[r²SCAN+rVV10] Ba₂CaPo₃ (P-3m1): ab-plane effective electron mass = 0.37 m_e, m_e*[001] = 0.36 m_e
[r²SCAN+rVV10] C₅H₈AgBrN₂ (C2/c): effective mass of electrons at an angle of 6° to the normal of the ab plane = 1.0 m_e, electron effective mass along b = 4.0 m_e, electron mass 6° off the a-axis = 4.4 m_e
[r2SCAN meta-GGA] AcScIrO₆ (P312): ab-plane effective electron mass = 7.4 m_e, m_e*[001] = 6.6 m_e
[r2SCAN meta-GGA] SrLaMgTaO6 (Pc): electron effective mass along b = 1.8 m_e, effective mass of electrons at an angle of 6° to the normal of the ab plane = 2.5 m_e, electron mass 6° off the a-axis = 3.4 m_e
[r²SCAN+U] Na₆MnF₁₂ (P-1): effective mass of electrons (23° from the normal to the a–c plane) = 24 m_e, effective electron mass at 7° to the [10−1] direction = 41 m_e
[r²SCAN+U+rVV10] Fe₂RuBr₈ (C2/m): m_e*[001] = 2.1 m_e
[r²SCAN+rVV10] C₁₀H₈AuCl₂N₃O₃ (C2/c): m_e* along [101] = 2.2 m_e
[r²SCAN+rVV10] Tl₂SiSe₂S (C2/m): electron effective mass along a direction 2° from [001] = 0.45 m_e, CB effective mass m_e* at 2° from the a* direction = 0.64 m_e, electron effective mass along b = 0.96 m_e
[r²SCAN+rVV10] CaRuCl₆ (C2/m): electron effective mass along b = 9.8 m_e, CB effective mass m_e* at 11° from the a* direction = 18 m_e, electron effective mass along a direction 11° from [001] = 37 m_e
[r²SCAN+U] In₂UBr₄Cl₂ (C2/m): effective electron mass at 24° to the [101] direction = 15 m_e, electron effective mass along b = 34 m_e
[r²SCAN+rVV10] CsCaHCl₂ (P4/mmm): ab-plane effective electron mass = 0.65 m_e, m_e*[001] = 0.88 m_e
[r2SCAN meta-GGA] barium tetragermanate-type BaSi₄O₉ (P321): ab-plane effective electron mass = 0.95 m_e, m_e*[001] = 0.43 m_e
[r2SCAN meta-GGA] Cu₅PS₄Cl₂ (Amm2): electron effective mass along b = 0.39 m_e, m_e*[001] = 0.77 m_e, electron effective mass along the a axis = 0.78 m_e
[r²SCAN+U] TlFeSbF₆ (P1): electron effective mass m_e* (6° off the b-axis) = 0.69 m_e, CB effective mass m_e* at 17° from the a* direction = 0.99 m_e, effective mass of electrons at an angle of 17° to the normal of the ab plane = 1.2 m_e
[r²SCAN+rVV10] Rb₂LiAlAs₂ (Ibam): electron effective mass along b = 0.19 m_e, m_e*[001] = 0.20 m_e, electron effective mass along the a axis = 0.22 m_e
[r²SCAN+rVV10] Mn(SCN)2·4H2O (P21/c): electron effective mass along b = 4.1 m_e, CB effective mass m_e* at 9° from the a* direction = 6.2 m_e, electron effective mass along a direction 9° from [001] = 29 m_e
[r²SCAN+rVV10] SbBrO₂F₆ (P2/c): electron mass 8° off the a-axis = 1.2 m_e, effective mass of electrons at an angle of 8° to the normal of the ab plane = 5.3 m_e
[r²SCAN+rVV10] C₆H₈CoO₄ (C2/c): electron effective mass along a direction 5° from [001] = 43 m_e
[r²SCAN+rVV10] CaAl2Te4 (P4/nbm): ab-plane effective electron mass = 0.33 m_e, m_e*[001] = 0.24 m_e
[r2SCAN meta-GGA] NdZnSbO (P4/nmm): ab-plane effective electron mass = 0.13 m_e, m_e*[001] = 2.1 m_e
[r²SCAN+rVV10] C₁₄H₈Cl₂N₄O₂ (C2/m): CB effective mass m_e* at 3° from the a* direction = 1.9 m_e, electron effective mass along b = 2.0 m_e, electron effective mass along a direction 3° from [001] = 20 m_e
[r2SCAN meta-GGA] Ra2CeO4 (Pbam): m_e*[001] = 20 m_e
[r2SCAN meta-GGA] Cu₂CrSiS₄ (I-42m): ab-plane effective electron mass = 1.1 m_e, m_e*[001] = 1.8 m_e
[r2SCAN meta-GGA] RbLiZrS₃ (P2₁/m): electron effective mass along b = 0.42 m_e, electron effective mass along the a axis = 3.4 m_e